{"formula": "Al4P3As", "sg": "I-42m, no. 121", "xc": "r2SCAN", "hole eff. mass (directional harmonic avg.) [mₑ]": 0.341}
{"formula": "CsTlCu2Br2Cl2", "sg": "C2", "xc": "r2SCAN", "hole eff. mass (directional harmonic avg.) [mₑ]": 2.516, "maximum zone-centre phonon frequency ω_max of the modelled cell [cm⁻¹]": 379.3, "mixing energy relative to CsTlCu2Cl4 and CsTlCu2Br4 in the I222 structure [meV per atom]": 2.8}
{"formula": "AuLaPbSeTe2", "sg": "Cmcm, no. 63", "xc": "PBEsol", "hole eff. mass (directional harmonic avg.) [mₑ]": 0.491, "G_H [GPa]": 17.77, "VRH-averaged elastic modulus E [GPa]": 47.64, "polycrystalline Poisson's ratio ν (Hill average)": 0.340, "polycrystalline longitudinal sound velocity [km s⁻¹]": 2.933}
{"formula": "Ga4TeS3H4", "sg": "P1, no. 1", "xc": "PBEsol+D3(BJ)", "remark": "doubtful: it relaxed to a cell whose proportions differ from the given one's by over 8%", "hole eff. mass (directional harmonic avg.) [mₑ]": 0.308, "mixing energy relative to GaSH and GaTeH in the P1 structure [meV per atom]": 18.48}